Simulation summary

When the Ag<sub>3</sub>Sb/Si (110) interface is calculated with r²SCAN, the specific interfacial energy is 0.74 J m-2. We ran r2SCAN+rVV10 on Pbcn Rh<sub>2</sub>S<sub>3</sub> (001) deposited on Fd-3m CoAl<sub>2</sub>O<sub>4</sub> (110) and found that its work of separation W<sub>sep</sub> is 1.72 J m-2, its minimum interfacial distance is 2.01 Å and its interfacial dipole shift is 0.10 eV. When Fm-3m PbSe (100) deposited on P6<sub>3</sub>/mmc GaS (0001) is calculated with r2SCAN+rVV10, the work of separation W<sub>sep</sub> is 0.32 J m-2, the minimum interfacial distance is 3.56 Å and the interfacial dipole shift is 0.07 eV. When an I4/mmm TiAl<sub>3</sub> (101) contact to R-3m RbDyO<sub>2</sub> (10-14) is calculated with r2SCAN+rVV10 with HSE06 band edges (remark: this method failed a lab check: a barrier's change between two metals on one substrate; 4f levels left out), the E<sub>c</sub> − E<sub>F</sub> at the interface is 0.83 eV and the E<sub>F</sub> − E<sub>v</sub> at the interface is 4.21 eV. When a ZnTe/In<sub>0.125</sub>Al<sub>0.125</sub>Ga<sub>0.75</sub>Sb heterostructure on a (110) Al<sub>0.75</sub>Ga<sub>0.25</sub>Sb substrate is calculated with HSE06 with spin–orbit coupling, the valence band lineup (ZnTe measured from In<sub>0.125</sub>Al<sub>0.125</sub>Ga<sub>0.75</sub>Sb) is -0.744 eV, the computed E<sub>g</sub>(ZnTe) is 1.871 eV and the computed E<sub>g</sub>(In<sub>0.125</sub>Al<sub>0.125</sub>Ga<sub>0.75</sub>Sb) is 0.609 eV. When P2<sub>1</sub>3 RhSi (100) deposited on I23 Bi<sub>12</sub>SiO<sub>20</sub> (100) is calculated with r2SCAN+rVV10, the minimum interfacial distance is 1.73 Å and the interfacial dipole shift is 0.43 eV. We ran r2SCAN+rVV10 on FeCl<sub>2</sub> in bilayer form (remark: this method failed a lab check: normal stiffness) and found that its normal stiffness per unit area is 46.9 GPa/nm. We ran r2SCAN with HSE06 band edges on the YSb/Ge (100) interface (remark: this method failed its lab check) and found that its E<sub>c</sub> − E<sub>F</sub> at the interface is 0.28 eV and its E<sub>F</sub> − E<sub>v</sub> at the interface is 0.37 eV. When the Ag/ZnO (000-1) interface is calculated with r²SCAN, the specific interfacial energy is 1.11 J m-2. We ran r2SCAN+rVV10 with HSE06 band edges on the P-3m1 SrZn<sub>2</sub>P<sub>2</sub> (10-11)/P-4m2 AlInP<sub>2</sub> (001) [zincblende (100)] interface and found that its valence band lineup (SrZn<sub>2</sub>P<sub>2</sub> measured from AlInP<sub>2</sub>) is 0.60 eV and its conduction band lineup (SrZn<sub>2</sub>P<sub>2</sub> measured from AlInP<sub>2</sub>) is -0.14 eV. We ran r2SCAN+rVV10 on the Zn (0001)–TiO<sub>2</sub> (110) (rutile structure) interface and found that its equilibrium interface separation d<sub>eq</sub> is 2.29 Å. We ran r2SCAN+rVV10 on R-3m LiRhO<sub>2</sub> (0001) deposited on F-43m AlP (110) and found that its work of separation W<sub>sep</sub> is 0.77 J m-2, its minimum interfacial distance is 1.86 Å and its interfacial dipole shift is -3.39 eV. We ran r2SCAN+rVV10 on Fm-3m NbN (100) deposited on R3m MoS<sub>2</sub> (0001) and found that its minimum interfacial distance is 2.68 Å and its interfacial dipole shift is -1.45 eV. When a GaS/antimonene van der Waals heterostructure is calculated with HSE06 with r2SCAN's spin-orbit shift, the computed E<sub>g</sub>(antimonene) is 1.466 eV and the computed E<sub>g</sub>(GaS) is 3.297 eV. We ran r2SCAN+rVV10 on I4/mcm Ta<sub>2</sub>Ni (110) deposited on P6/mmm MgB<sub>2</sub> (10-11) and found that its work of separation W<sub>sep</sub> is 4.46 J m-2, its minimum interfacial distance is 2.21 Å and its Φ(Ta<sub>2</sub>Ni) − Φ(MgB<sub>2</sub>) is 0.38 eV. We ran r2SCAN+rVV10 with HSE06 band edges on the Pt (111)–AlF<sub>3</sub> (10−10) (rhombohedral trifluoride type) interface and found that its E<sub>c</sub> − E<sub>F</sub> at the interface is 3.39 eV.